Computed values

With GFN1-xTB (tight binding), we obtain for a 2D sheet of PtSSe (under an in-plane biaxial strain of -1.5%) an energy relative to the unstrained structure of 3.760 meV/atom and a mean in-plane 2D stress (positive = tensile) of -1.079 N/m.

Calculations on HfSiC2 (P3m1) (uniaxial [0001] strain of +2%, laterally clamped) with AM05 yield a directionally averaged hole effective mass (harmonic mean) of 0.715 m₀, an energy relative to the unstrained structure of 3.726 meV/atom and a uniaxial stress σ (positive in tension) of 4.718 GPa.

With LDA, we obtain for rocksalt TiN (Fm-3m) a D(E) averaged from about 0.2 eV below to about 0.2 eV above EF of 0.391 states/eV per atom and an average Fermi velocity of 7.490 10⁵ m/s.

With MACE-MPA-0 (machine-learned potential), we obtain for ZrSi2O6 (C222) a ΔEf of -3.01 eV/atom.

With PET-MAD-S 1.6 (machine-learned potential), we obtain for Sr2LaTaAs4 (C2/m) a volume per atom of 26.3 Å³/atom.

Calculations on ordered Zr0.25Ti0.75Si0.75Ge0.25 (Pm) (biaxially strained by -4.5% in the (001) plane) with PET-OMat-S (machine-learned potential) yield an energy relative to the unstrained structure of 52.73 meV/atom and an average in-plane stress (tensile positive) of -12.02 GPa.

Calculations on In2Se (I4/mmm) (at the lattice parameters of Ag2Se) with PW91 (remark: doubtful) yield a D(E) averaged from about 0.2 eV below to about 0.2 eV above EF of 0.384 states/eV per atom and an average Fermi velocity of 6.297 10⁵ m/s.

Calculations on PdN6H12O4 (C2/m) with r2SCAN+rVV10 (remark: doubtful: two programs disagree under rev-vdW-DF2) yield a b of 6.989 angstrom and a cell parameter along the c axis of 5.930 angstrom.

With r²SCAN, we obtain for Nb2CSi (Pmc21) a ΔEf of -0.26 eV/atom.

With PBE, we obtain for Na2TaNbO6 (Cm) an average nearest-neighbor distance at the 3-coordinate Na site of 2.625 angstrom.

With TPSS, we obtain for RuRhAl2 (P4/mmm) (-2% uniaxial strain parallel to [110]) a D(E) averaged from about 0.2 eV below to about 0.2 eV above EF of 0.401 states/eV per atom and an average Fermi velocity of 5.606 10⁵ m/s.

Calculations on Mn3CuZn4 (Cmmm) with PET-OMat-S (machine-learned potential) yield a ΔEf of 0.00 eV/atom.